Calculated properties

rutile TiO2 with 1 Er for Ti and 1 Ta for Ti in 16 formula units (lowest arrangement found, stress-free, space group Cm, the ideal rutile cell's axes a ≤ b) was studied in PBEsol on r2SCAN+rVV10 geometries (remark: not checked against measurements; the rutile cell can't hold a distortion that may lower it), where its mean Born effective charge of Ta along a equals 7.42 e, its mean Born effective charge of Ta along b equals 7.42 e, its mean Born effective charge of Ta along c equals 8.63 e, its mean Born effective charge of O along a equals -3.06 e, its mean Born effective charge of O along b equals -3.06 e and its mean Born effective charge of O along c equals -3.66 e.